Compound	Symmetry	Case	Method	DOS within ~0.4 eV of E<sub>F</sub> [states/eV per atom]
Fe3AlGe2	P4/mmm	-	HSE12	0.207
orthorhombic CdSnSe	No. 67	-	PBEsol+D3(BJ)	0.231
BaPtGaSnGe	Aem2	1 + 1 superlattice	DFT (LDA)	0.365
tetragonal LaAg<sub>2</sub>AlIn	No. 107	superlattice with 1/1 periodicity	LAK	0.549